r2SCAN+rVV10 predicts that As2Se3 in P21/m, monoclinic has an average Bader charge of As of 0.60 e and an average Bader charge of Se of -0.40 e.

r2SCAN+SOC predicts that (H3O)(HF)F in P21/c, monoclinic has a VB spin splitting of 0.00 meV, an α (VB spin splitting) of 0.00 eV Å, a conduction-band spin splitting Δ_c of 0.00 meV and a linear spin-splitting coefficient of the conduction band of 0.00 eV Å.

r2SCAN+rVV10 gives Cs2TlBi2 in C2/c, monoclinic a main component V_zz of the EFG tensor at Cs of 8.68 ×10²¹ V/m², an EFG asymmetry parameter η at the Cs site of 0.85, a magnitude of e²qQ/h at the Cs site of 0.720 MHz, a highest-frequency Cs NQR line of 0.142 MHz, a main component V_zz of the EFG tensor at Tl of -18.6 ×10²¹ V/m² and an EFG asymmetry parameter η at the Tl site of 0.63.

r2SCAN meta-GGA predicts that Sc3Ta2NbC6 in C2/m has a real part of the dielectric function at 633 nm of 3.4 and an imaginary part of the dielectric constant at a wavelength of 633 nm of 16.

r2SCAN+rVV10 shifted to the HSE06 gap gives C7H11ClN2OS in C2, monoclinic a lowest photon energy with direct absorption coefficient α_dir ≥ 1 μm⁻¹ of 5.06 eV, a calculated absorption threshold measured from the band-gap energy of 0.05 eV, a lowest photon energy with direct absorption coefficient α_dir ≥ 10 μm⁻¹ of 5.06 eV, a direct-transition absorption coefficient α(589 nm) of 0.00 per μm and a theoretical maximum power conversion efficiency of a 0.5 μm thick solar cell from direct absorption of 0.0 %.

r2SCAN meta-GGA predicts that ordered ZnIn0.5Ga1.5 in C2/m, monoclinic has a 4s orbital population per Ga atom (occupied states) of 1.3, a gallium 4s band centre (filled states only, Fermi level at zero) of -6.13 eV, a 4p orbital population per Ga atom (occupied states) of 2.3 and a gallium 4p band centre (filled states only, Fermi level at zero) of -3.71 eV.

r2SCAN meta-GGA gives Ti2PtSi2 in C2/m a real part of the dielectric function at 633 nm of 2.6 and an imaginary part of the dielectric constant at a wavelength of 633 nm of 21.

r2SCAN+rVV10 gives AuGe2Se2 in C2/m, monoclinic a ratio of absorption cross-section to particle volume for a small sphere suspended in water at wavelengths of 400 to 700 nm of 10 μm²/μm³ and a ratio of absorption cross-section to particle volume for a small sphere suspended in water at wavelengths of 700 to 1350 nm of 3.8 μm²/μm³.

r2SCAN meta-GGA predicts that Y6GaAl5 in Cmmm, orthorhombic has a main component V_zz of the EFG tensor at Ga of 0.35 ×10²¹ V/m², an EFG asymmetry parameter η at the Ga site of 0.15, a magnitude of e²qQ/h at the Ga site of 1.45 MHz and a highest-frequency Ga NQR line of 0.726 MHz.

r2SCAN meta-GGA predicts that Ca2Ir3Ga9 in C2/c, monoclinic has an enthalpy of formation of -0.63 eV per atom.

r2SCAN meta-GGA gives Ba6RhAg2Au in P21/c, monoclinic a free-carrier plasma frequency of 1.53 eV, a root-mean-square Fermi velocity of 2.40 ×10⁵ m/s, a bulk resistivity × electron mean free path of 54.3 ×10⁻¹⁶ Ω m², a minimum plasma frequency of 1.39 eV, a max. plasma freq. of 1.70 eV and a ρλ product along the best axis of 44.7 ×10⁻¹⁶ Ω m².

r2SCAN meta-GGA gives SrPdAl in Pnma, orthorhombic an optical reflectivity R at 450 nm of 58 %, an optical reflectivity R at 550 nm of 58 %, an optical reflectivity R at 633 nm of 56 % and an optical reflectivity R at 650 nm of 56 %.